MoNi2 (0 0 1) (space group I4/mmm, no. 139), film thickness 10.7 Å / r2SCAN+rVV10 (remark: doubtful: it includes the strain energy of another functional's geometry) / surface energy 2.7 J/m2
WRhPt (space group I4mm), (110) surface, 5.8 Å film / r2SCAN / density of states within about 0.2 eV of the Fermi level 0.881 states/eV per atom
Hf5Si3 (space group P63/mcm, no. 193), zirconium substitutional on hafnium (ZrHf) (15-fold site), dopant: Zr, 5% / PBEsol / density of states within about 0.4 eV of the Fermi level 0.485 states/eV per atom
Sn3AsTe2 (space group I4/mmm, no. 139) / r2SCAN-L (remark: doubtful) / density of states within about 0.2 eV of the Fermi level 0.425 states/eV per atom
In2Al2N3As (space group Pm) / PBEsol / density of states within about 0.4 eV of the Fermi level 0.135 states/eV per atom
FeIr5 (space group Cm, no. 8) / HSE12s / calculated band gap 0.0 eV
Zr2Pt2GaSb (space group I-42d, no. 122) / PBEsol / volume 20 Å³/atom
GaAl3SbPAs2 (space group Amm2, no. 38) / PBEsol+D3 / bulk modulus 72 GPa